Computed values

AgAlTe2 (I-42d), Ta substituting for Al, 1 in 8 | SevenNet-l3i5 (machine-learned potential) | substitution energy E_sub: 1.88 eV
Ta4Cr2C3 (P3m1), point defect Nb_{Ta} (site 4 of 4), on 1 of 16 sublattice sites | PET-OMat-S (machine-learned potential) | substitution energy E_sub: 0.19 eV
β-TeI, point defect Sb_{Te} (5-fold site), on 1 of 12 sublattice sites | LDA (remark: doubtful: it includes the strain energy of another functional's geometry) | substitution energy E_sub: 0.25 eV
ScZn2Ga2 (I4/mmm), point defect Al_{Ga}, on 1 of 10 sublattice sites | r2SCAN | substitution energy E_sub: 0.32 eV
Pb3Sn2HgTe6 (Pm), point defect Bi_{Pb} (site 2 of 3), on 1 of 6 sublattice sites | LDA (remark: doubtful: it includes the strain energy of another functional's geometry) | substitution energy E_sub: 0.17 eV
Hg2ZnTe3 (P3m1), Li substituting for Hg (site 1 of 2), 1 in 8 | PBEsol | substitution energy E_sub: -0.88 eV
RuB2 (Pmmn), Ti substituting for Ru, 1 in 8 | BEEF-vdW (remark: doubtful: it includes the strain energy of another functional's geometry) | substitution energy E_sub: -0.92 eV
CuZn3InS5 (P1), Ga substituting for In (site 1 of 2), 1 in 4 | PBEsol | substitution energy E_sub: -0.34 eV